Simulation summary

Rb3Sc2AlSb3H3 in R3 | r²SCAN | frequency of the lowest Γ-point optical mode (negative values denote imaginary frequencies): 40.29 cm⁻¹ | average high-frequency dielectric constant: 5.775 | polarization-averaged long-wavelength refractive index: 2.403
L21 AlFeCo2, +1.5% [111] uniaxial strain, lateral dimensions fixed | LDA | calculated bandgap: 0.00 eV